Simulation summary

GeSiO4 (P21, #4) | PBE | volume 15 A^3/atom
AlInB2N4 (Cm, #8) | r2SCAN | D_calc 4.522 g/cc | average nearest-neighbour interatomic distance 1.613 Å | lattice parameter along the a axis 12.25 Å | b lattice parameter 2.734 Å | c-axis length 5.007 Å | ∠(a, c) of the conventional cell 106.0 deg
HfZr2N3 (P-3m1) | PET-MAD-S 1.6 (machine-learned potential) | bulk modulus B 210 GPa
Ga5AlN3P3 (P3m1, #156), C_N (next to 4 Ga), 1 in every 12 substituted | PBEsol | energy of substitution 1.3 eV
Sc4InN5 (R-3m, #166), Hf_Sc (site 1 of 2), x_Hf = 25% | r2SCAN | calculated largest spacing between adjacent energy levels near the Fermi level 0.446 eV | calculated electronic gap between occupied and empty levels 0.000 eV
ε-Ti2N (P42/mnm), (100) surface, 5.0 Å film | WC | density of electronic states g(E) within roughly 0.2 eV on either side of the Fermi level 1.508 states/eV per atom
Sc5In2N7 (C2/m), C substituting for N (next to 6 Sc), 1 in 14 | r2SCAN (remark: doubtful) | net magnetic moment of the simulation cell (spin only) 0.387 μB | max. atomic spin moment ms 0.141 μB
In3PAs2 (P3m1, #156) | PBEsol | lattice parameter along the a axis 4.248 Å | c-axis length 10.41 Å